Task: estimate the DFT (LDA) result for BaZrO₃ perovskite (2 Y_Ba + 1 Ba vacancy per 8 f.u.) (lowest-energy ordering among those sampled, stress-free, SG Pmm2, pseudocubic lattice parameters ordered a ≤ b ≤ c) (remark: not checked against measurements; includes local shifts around the defects).
Answer: site-averaged Zr polar displacement δa 0.088 Å, mean Zr polar displacement along the b axis 0.000 Å, mean polar off-centring of zirconium along the c axis 0.000 Å and polarization estimated from nominal ionic charges 20.3 μC/cm2